Task: estimate the r2SCAN+rVV10 with HSE06 band edges result for the tetragonal MgAs4(100)/perovskite YScO3(100) interface.
Answer: band offset VBM(MgAs4) − VBM(YScO3) 2.39 eV and band offset CBM(MgAs4) − CBM(YScO3) -2.51 eV

Task: estimate the r2SCAN+rVV10 with HSE06 band edges result for the orthorhombic ThSe2(001)/orthorhombic Cs2S3(110) interface.
Answer: band offset VBM(ThSe2) − VBM(Cs2S3) 0.15 eV and band offset CBM(ThSe2) − CBM(Cs2S3) -1.21 eV